Computed values

formula & symmetry & system & method & remark & highest optical phonon frequency at Γ [cm-1] \\
\hline
PbGe3 & P-4m2 & on the lattice of SnGe3 & PET-OMat-S (machine-learned potential) & without LO-TO splitting & 250 \\